Calculated properties

- Si2SeCTe5 (P3m1): rev-vdW-DF2 (remark: doubtful: the result may have an error that comes from the set-up or the analysis) average first-shell bond length around the Si site 2.808 angstrom